compound & symmetry & functional & result & expt. \\
\hline
Ti$_{3}$GaN & Pm$\bar{3}$m, cubic & r2SCAN & nitrogen 2p occupation number per atom 4.1; mean energy of the filled nitrogen 2p states measured from the Fermi level -5.78 eV & - \\
YAuO$_{3}$ & P2$_{1}$/m, monoclinic & r2SCAN & average Bader charge of Y 2.25 e; average Bader charge of Au 1.13 e; average Bader charge of O -1.13 e & - \\
InS & R3m, rhombohedral & r2SCAN+rVV10 & calculated band gap 1.21 eV & InS (β, orthorhombic, Pnnm): band gap 2.07 eV (indirect) \\
Ga$_{4}$Sb$_{3}$As & P$\bar{4}$3m, cubic & r2SCAN+rVV10 & bandgap pressure coefficient α$_{P}$ 25.4 meV/GPa; calculated band gap volume deformation potential -1.51 eV; calculated hydrostatic deformation potential of the lowest direct gap (dE/d ln V) -5.59 eV; bulk modulus −V(∂P/∂V) 59.4 GPa & - \\